First-principles data

Formula & Symmetry & Case & Method & Result \\
\hline
Ta2TiW5 & Pmm2 & - & r2SCAN+SOC & D(E) averaged from about 0.2 eV below to about 0.2 eV above E$_{F}$ 0.859 states/eV per atom \\
orthorhombic zirconium disilicide & Cmcm, no. 63 & -1% biaxial strain parallel to (001) & HSE06 & D(E) averaged from about 0.2 eV below to about 0.2 eV above E$_{F}$ 0.198 states/eV per atom; strain energy per atom 2.763 meV/atom; half-trace of the in-plane stress tensor (compression negative) -2.716 GPa \\